First-principles data

formula	symmetry	functional	result
Pd5Cu2Te	I4/mmm	DFT (r2SCAN)	single-crystal elastic constant C11 211 GPa; single-crystal elastic constant C12 115 GPa; single-crystal elastic constant C13 145 GPa; single-crystal elastic constant C33 199 GPa; single-crystal elastic constant C44 67.9 GPa; single-crystal elastic constant C66 38.0 GPa
monoclinic Cu2C5NH4SBr	Pc	DFT (r2SCAN)	single-crystal elastic constant C44 12.1 GPa; single-crystal elastic constant C55 9.9 GPa; single-crystal elastic constant C66 6.4 GPa; single-crystal elastic constant C15 -3.0 GPa; single-crystal elastic constant C25 -6.0 GPa; single-crystal elastic constant C35 -5.6 GPa
monoclinic Sr2CuGe	P2_1/m	DFT (r2SCAN)	single-crystal elastic constant C44 21.1 GPa; single-crystal elastic constant C55 18.0 GPa; single-crystal elastic constant C66 20.5 GPa; single-crystal elastic constant C15 11.2 GPa; single-crystal elastic constant C25 -1.4 GPa; single-crystal elastic constant C35 -0.4 GPa
monoclinic AgCu2F8	P2_1/c	DFT (r2SCAN)	single-crystal elastic constant C46 -2.6 GPa
monoclinic Zr4Co3Ge	Pm	DFT (r2SCAN)	single-crystal elastic constant C11 211 GPa; single-crystal elastic constant C12 81.9 GPa; single-crystal elastic constant C13 95.7 GPa; single-crystal elastic constant C22 163 GPa; single-crystal elastic constant C23 120 GPa; single-crystal elastic constant C33 153 GPa
Y2In2Al	C2/m	DFT (r2SCAN)	single-crystal elastic constant C44 60.8 GPa; single-crystal elastic constant C55 33.8 GPa; single-crystal elastic constant C66 41.0 GPa; single-crystal elastic constant C15 1.6 GPa; single-crystal elastic constant C25 1.7 GPa; single-crystal elastic constant C35 2.0 GPa
orthorhombic BaEu2ZnO5	Pnma	DFT (r2SCAN)	single-crystal elastic constant C11 219 GPa; single-crystal elastic constant C12 71.8 GPa; single-crystal elastic constant C13 89.2 GPa; single-crystal elastic constant C22 260 GPa; single-crystal elastic constant C23 71.1 GPa; single-crystal elastic constant C33 191 GPa
Ti3Rh5	Pbam	DFT (r2SCAN)	single-crystal elastic constant C44 98.4 GPa; single-crystal elastic constant C55 100 GPa; single-crystal elastic constant C66 50.9 GPa
HoMnO3	P63cm	r2SCAN+U	single-crystal elastic constant C11 236 GPa; single-crystal elastic constant C12 118 GPa; single-crystal elastic constant C13 132 GPa; single-crystal elastic constant C33 339 GPa; single-crystal elastic constant C44 103 GPa
Rh4SnGe3	Pm	DFT (r2SCAN)	single-crystal elastic constant C11 298 GPa; single-crystal elastic constant C12 133 GPa; single-crystal elastic constant C13 128 GPa; single-crystal elastic constant C22 132 GPa; single-crystal elastic constant C23 139 GPa; single-crystal elastic constant C33 218 GPa
orthorhombic AgBiOF2	Cmcm	DFT (r2SCAN)	single-crystal elastic constant C11 136 GPa; single-crystal elastic constant C12 57.4 GPa; single-crystal elastic constant C13 68.1 GPa; single-crystal elastic constant C22 80.6 GPa; single-crystal elastic constant C23 55.3 GPa; single-crystal elastic constant C33 146 GPa
orthorhombic Mn2Zn5Ga	Pbam	DFT (r2SCAN)	single-crystal elastic constant C11 162 GPa; single-crystal elastic constant C12 45.3 GPa; single-crystal elastic constant C13 59.6 GPa; single-crystal elastic constant C22 192 GPa; single-crystal elastic constant C23 60.0 GPa; single-crystal elastic constant C33 152 GPa
Zr3Au2Al4	C2/m	DFT (r2SCAN)	single-crystal elastic constant C11 239 GPa; single-crystal elastic constant C12 89.3 GPa; single-crystal elastic constant C13 65.6 GPa; single-crystal elastic constant C22 243 GPa; single-crystal elastic constant C23 85.7 GPa; single-crystal elastic constant C33 223 GPa
orthorhombic LaPdSn	Pnma	DFT (r2SCAN)	single-crystal elastic constant C44 35.3 GPa; single-crystal elastic constant C55 27.7 GPa; single-crystal elastic constant C66 31.9 GPa
Sc2W2C3	C2/m	DFT (r2SCAN)	single-crystal elastic constant C44 138 GPa; single-crystal elastic constant C55 128 GPa; single-crystal elastic constant C66 147 GPa; single-crystal elastic constant C15 82.3 GPa; single-crystal elastic constant C25 25.6 GPa; single-crystal elastic constant C35 69.7 GPa
monoclinic Zr4NiSi4	C2/m	DFT (r2SCAN)	single-crystal elastic constant C11 343 GPa; single-crystal elastic constant C12 84.9 GPa; single-crystal elastic constant C13 60.3 GPa; single-crystal elastic constant C22 259 GPa; single-crystal elastic constant C23 110 GPa; single-crystal elastic constant C33 300 GPa
triclinic BaCu2Te2Se6	P-1	r2SCAN+rVV10	single-crystal elastic constant C11 41.9 GPa; single-crystal elastic constant C12 17.6 GPa; single-crystal elastic constant C13 22.2 GPa; single-crystal elastic constant C22 30.2 GPa; single-crystal elastic constant C23 12.3 GPa; single-crystal elastic constant C33 43.6 GPa
tetragonal Sc3Ru2Ga	P4/mmm	DFT (r2SCAN)	single-crystal elastic constant C11 220 GPa; single-crystal elastic constant C12 78.3 GPa; single-crystal elastic constant C13 86.3 GPa; single-crystal elastic constant C33 175 GPa; single-crystal elastic constant C44 60.2 GPa; single-crystal elastic constant C66 61.5 GPa
orthorhombic HoCoGe	Pnma	DFT (r2SCAN)	single-crystal elastic constant C44 73.9 GPa; single-crystal elastic constant C55 62.6 GPa; single-crystal elastic constant C66 69.1 GPa
tetragonal La3Ti2O4N3	I-4m2	DFT (r2SCAN)	single-crystal elastic constant C11 305 GPa; single-crystal elastic constant C12 126 GPa; single-crystal elastic constant C13 129 GPa; single-crystal elastic constant C33 285 GPa; single-crystal elastic constant C44 102 GPa; single-crystal elastic constant C66 110 GPa
orthorhombic Ga2GeO4	Ama2	DFT (r2SCAN)	single-crystal elastic constant C11 106 GPa; single-crystal elastic constant C12 28.0 GPa; single-crystal elastic constant C13 39.3 GPa; single-crystal elastic constant C22 62.6 GPa; single-crystal elastic constant C23 23.5 GPa; single-crystal elastic constant C33 154 GPa
triclinic C16H18Cs2N4O12V2	P-1	r2SCAN+rVV10	single-crystal elastic constant C24 -2.2 GPa; single-crystal elastic constant C25 -1.3 GPa; single-crystal elastic constant C26 4.2 GPa; single-crystal elastic constant C34 -1.6 GPa; single-crystal elastic constant C35 -2.6 GPa; single-crystal elastic constant C36 -0.2 GPa
monoclinic CsSbO2	C2/c	DFT (r2SCAN)	single-crystal elastic constant C46 -4.9 GPa
NASICON-type NaSn2(PO4)3	R-3c	DFT (r2SCAN)	single-crystal elastic constant C11 225 GPa; single-crystal elastic constant C12 103 GPa; single-crystal elastic constant C13 76.3 GPa; single-crystal elastic constant C33 135 GPa; single-crystal elastic constant C44 65.1 GPa; single-crystal elastic constant C14 -6.0 GPa